{"compound": "interstitial H in a non-crystalline In-Ga-Zn mixed oxide (In:Ga:Zn = 4:1:1 by moles of metal)", "method": "r²SCAN", "remark": "a learned potential made the glass; not checked against measurements; in r2SCAN it would probably ionise first at some sites", "SD over sites of the lowest one-hop barrier, H moving among the metal atoms, q = -1 [eV]": 0.36}
{"compound": "an O vacancy holding one H in amorphous In-Ga-Zn oxide (In:Ga:Zn = 2:1:2)", "method": "HSE06", "remark": "a learned potential made the glass; not checked against measurements", "SD over sites of the lowest one-hop barrier, H moving among the metal atoms, q = +1 [eV]": 0.87}